Simulation summary

compound, symmetry, system, functional, result
(001)-oriented CdZnSe2 surface, "P-4m2, tetragonal", "outermost layer a half-occupied layer of Cd, subsurface Se", r2SCAN+rVV10, "surface relaxation Δz of the outer Cd atoms (relative to the slab center, outward positive) -1.28 Å"
(001)-oriented Li2BaSi surface, "Pmmn, orthorhombic", "outermost layer Ba, subsurface Si", r2SCAN, "surface relaxation Δz of the outer Ba atoms (relative to the slab center, outward positive) -0.51 Å"
La3NiPd, C2/m, "(20-1) surface, ending in La over La, La and Ni", r2SCAN, "surface relaxation Δz of the outer La atoms (relative to the slab center, outward positive) -0.14 Å"
BaCrF5, P212121, "(010) surface, ending in F over 2 F", r2SCAN+U, "surface relaxation Δz of the outer F atoms (relative to the slab center, outward positive) -0.19 Å"
YSnF7, P21/c, "(001) surface, ending in F over F, F (out of SnF), Sn (out of SnF) and 2 F", r2SCAN, "surface relaxation Δz of the outer F atoms (relative to the slab center, outward positive) 0.07 Å"
Na2UO4, Pbam, "(110) surface, ending in Na over O", r2SCAN, "surface relaxation Δz of the outer Na atoms (relative to the slab center, outward positive) -0.25 Å"
(103)-oriented SrZnBi2 surface, "I4/mmm, tetragonal", "outermost layer a half-occupied layer of Bi, subsurface Sr", r2SCAN+rVV10, "surface relaxation Δz of the outer Bi atoms (relative to the slab center, outward positive) 0.08 Å"
CuAuSeS3, P21/m, "(001) surface, ending in S over Cu", r2SCAN, "surface relaxation Δz of the outer S atoms (relative to the slab center, outward positive) 0.05 Å"
(201)-oriented U2Pt2In surface, "P4/mbm, tetragonal", "outermost layer Pt, subsurface U", r2SCAN, "surface relaxation Δz of the outer Pt atoms (relative to the slab center, outward positive) -0.31 Å"
(10-10)-oriented EuIn2P2 surface, "P63/mmc, hexagonal", "outermost layer In (out of InP), subsurface P (out of InP) and Eu", r2SCAN+rVV10, "surface relaxation Δz of the outer In atoms (relative to the slab center, outward positive) -0.55 Å"
TaNiGe, Pnma, "(100) surface, ending in Ta over Ni", r2SCAN, "surface relaxation Δz of the outer Ta atoms (relative to the slab center, outward positive) -0.61 Å"
(101)-oriented NdRuAsO surface, "P4/nmm, tetragonal", "outermost layer As, subsurface RuO", r2SCAN, "surface relaxation Δz of the outer As atoms (relative to the slab center, outward positive) -0.03 Å"
(130)-oriented diindium tritelluride surface, "Imm2, orthorhombic", "outermost layer In, subsurface Te", r2SCAN+rVV10, "surface relaxation Δz of the outer In atoms (relative to the slab center, outward positive) -2.05 Å"
(110)-oriented CsCl-type ScCo surface, -, "outermost layer ScCo, subsurface ScCo", r2SCAN, "surface relaxation Δz of the outer Sc atoms (relative to the slab center, outward positive) 0.01 Å; surface relaxation Δz of the outer Co atoms (relative to the slab center, outward positive) -0.12 Å"
AuSiP, R3m, "(11-20) surface, ending in AuSiP over AuSiP", r2SCAN, "surface relaxation Δz of the outer Au atoms (relative to the slab center, outward positive) -0.42 Å; surface relaxation Δz of the outer Si atoms (relative to the slab center, outward positive) -0.48 Å; surface relaxation Δz of the outer P atoms (relative to the slab center, outward positive) 0.14 Å"
(0001)-oriented ilmenite-type calcium tin oxide surface, -, "outermost layer Ca, subsurface 3 O", r2SCAN, "surface relaxation Δz of the outer Ca atoms (relative to the slab center, outward positive) -0.31 Å"
(110)-oriented Ba5Sr4In4 surface, "I4/m, tetragonal", "outermost layer Ba, subsurface In", r2SCAN, "surface relaxation Δz of the outer Ba atoms (relative to the slab center, outward positive) 0.16 Å"
BaBi2O5, Cmcm, "(021) surface, ending in O over Ba", r2SCAN, "surface relaxation Δz of the outer O atoms (relative to the slab center, outward positive) -0.12 Å"
NiO, Fm-3m, "(110) surface, ending in NiO over NiO", r2SCAN+U, "surface relaxation Δz of the outer Ni atoms (relative to the slab center, outward positive) -0.10 Å; surface relaxation Δz of the outer O atoms (relative to the slab center, outward positive) -0.08 Å"
Ca3MgTe4, P4/mmm, "(111) surface, ending in half a plane of MgTe over CaTe", r2SCAN+rVV10, "surface relaxation Δz of the outer Mg atoms (relative to the slab center, outward positive) -0.56 Å; surface relaxation Δz of the outer Te atoms (relative to the slab center, outward positive) -0.13 Å"
(10-14)-oriented Sr2RhRuO6 surface, "R-3, rhombohedral", "outermost layer 2 O, subsurface Sr2RhRuO2", r2SCAN, "surface relaxation Δz of the outer O atoms (relative to the slab center, outward positive) -0.15 Å"
(001)-oriented SrIrO4 surface, "Pbcm, orthorhombic", "outermost layer a half-occupied layer of IrO, subsurface O", r2SCAN, "surface relaxation Δz of the outer Ir atoms (relative to the slab center, outward positive) -0.21 Å; surface relaxation Δz of the outer O atoms (relative to the slab center, outward positive) -0.36 Å"
Fe3B2, P4/mbm, "(201) surface, ending in B over Fe", r2SCAN, "surface relaxation Δz of the outer B atoms (relative to the slab center, outward positive) -0.09 Å"
(100)-oriented γ-Nb4N3 surface, -, "outermost layer Nb4N3, subsurface Nb4N3", r2SCAN, "surface relaxation Δz of the outer N atoms (relative to the slab center, outward positive) 0.16 Å"
(100)-oriented YIrSi2 surface, "Immm, orthorhombic", "outermost layer YIrSi2, subsurface YIrSi2", r2SCAN, "surface relaxation Δz of the outer Si atoms (relative to the slab center, outward positive) 0.10 Å; surface relaxation Δz of the outer Ir atoms (relative to the slab center, outward positive) -0.12 Å"
(10-1)-oriented Tm(OH)2Cl surface, "P21/m, monoclinic", "outermost layer Cl (out of OCl), subsurface Tm, O (out of OCl) and H", r2SCAN+rVV10, "surface relaxation Δz of the outer Cl atoms (relative to the slab center, outward positive) -0.04 Å"
(100)-oriented TiVF6 surface, "Fm-3m, cubic", "outermost layer F, subsurface TiVF4", r2SCAN+U, "surface relaxation Δz of the outer F atoms (relative to the slab center, outward positive) -0.01 Å"
(010)-oriented zinc ultraphosphate surface, "P-1, triclinic", "outermost layer a half-occupied layer of O, subsurface O, a half-occupied layer of O and P2O2", r2SCAN, "surface relaxation Δz of the outer O atoms (relative to the slab center, outward positive) -0.38 Å"
(010)-oriented Cu2SnTe3 surface, "Imm2, orthorhombic", "outermost layer Te, subsurface Cu", r2SCAN+rVV10, "surface relaxation Δz of the outer Te atoms (relative to the slab center, outward positive) 0.10 Å"
LaPdIn2, Cmcm, "(001) surface, ending in In over LaPd", r2SCAN, "surface relaxation Δz of the outer In atoms (relative to the slab center, outward positive) -0.16 Å"
(100)-oriented tantalum tetratelluride surface, "P4/ncc, tetragonal", "outermost layer 2 Te, subsurface Te", r2SCAN+rVV10, "surface relaxation Δz of the outer Te atoms (relative to the slab center, outward positive) -0.08 Å"
Cr2VS4, C2/m, "(20-1) surface, ending in S over Cr", r2SCAN, "surface relaxation Δz of the outer S atoms (relative to the slab center, outward positive) 0.01 Å"